First-principles data

ZrSnO4 (space group Cmmm) / rigid-ion Morse (force field) / volume per atom 12.4 Å³/atom
GaC6 (space group P6/mmm) / GGA-PBE / volume per atom 14.5 Å³/atom
Zn2HfSnO6 (space group R3), uniaxially strained by -1.5% along [0001] / GGA-PBE / mean ε_trans 0.376 %
RuIr3Ni2Si3 (space group P3m1) / rSCAN (remark: doubtful: it includes the strain energy of another functional's geometry) / ΔEf -0.18 eV per atom
SnWO5 (space group Amm2) / PET-OMat-S (machine-learned potential) (remark: without LO-TO splitting) / highest phonon wavenumber at q = 0 (without LO–TO splitting) 862 1/cm
SiC (space group Cm), uniaxially strained by +1.6% along [010] / GGA-PBEsol / a-axis lattice constant 10.80 Å / unit-cell edge length b 2.950 Å / unit-cell parameter c 5.575 Å / density 3.051 g/cm³ / average nearest-neighbour interatomic distance 1.726 Å / shortest Si nearest-neighbour distance 1.841 Å [lab value: unstrained SiC (moissanite (hexagonal), P63mc): density 3.2 g/cm³]
KBiO2 (space group R-3m), P = 10 GPa / GGA-PBE (remark: without LO-TO splitting) / highest phonon wavenumber at q = 0 (without LO–TO splitting) 432 1/cm
NiCu5 (space group P4/mmm), -0.5% uniaxial strain along [100] / MEAM (force field) / strain energy 0.150 meV per atom / σ_uniaxial (tensile > 0) -0.832 GPa